HSE06 ΔSCF on r²SCAN+rVV10 geometries run on α-cristobalite SiO2(101) with 2.4 OSiMe3 and 2.4 OH per nm², C atom (bonded to 3 H and C; one of 3 alike) of intact adsorbed AlEt3, coverage 0.61 per nm² (remark: its lab check passed, but had no case like this; one of several forms of this termination) finished: carbon 1s ionisation energy referred to the adsorbate-free surface's vacuum level after calibration against a single measured line = 288.92 eV
r²SCAN ΔSCF on r²SCAN+rVV10 geometries run on bare Mo(110), C atom (in C10H9ClHf; bonded to 2 C and Hf, and to 2 Mo of the surface) of reacted HfCp2Cl2 (split into C10H9ClHf (on Mo), H (on Mo) and Cl (on Mo)), coverage 0.89 per nm² (remark: its lab check passed, but had no case like this; other products may be lower) finished: C 1s BE (vs. E_F, one-point calibration to experiment) = 284.17 eV
r²SCAN ΔSCF on r²SCAN+rVV10 geometries run on hydroxylated monoclinic HfO2(-111) surface (2.3 terminal OH/nm², 2.3 bridging OH/nm²), C atom (bonded to 2 H, C and S) of intact adsorbed HexSH, surface coverage 0.76 nm⁻² (remark: its lab check passed, but had no case like this) finished: carbon 1s ionisation energy referred to the adsorbate-free surface's vacuum level after calibration against a single measured line = 290.55 eV